Calculated properties

compound & case & functional & remark & distance between Pd and its nearest neighbor O in the +4 charge state [angstrom] & distance between Pd and its nearest neighbor O in the +2 charge state [angstrom] & distance between Pd and its nearest neighbor O in the +1 charge state [angstrom] & distance between Pd and its nearest neighbor O in the 0 charge state [angstrom] & distance between Pd and its nearest neighbor O in the -1 charge state [angstrom] \\
\hline
tetragonal hafnium(IV) oxide & Pd interstitial & DD-RSH-CAM & this charge state isn't settled & 1.94 & 1.94 & 2.12 & 2.14 & 2.19 \\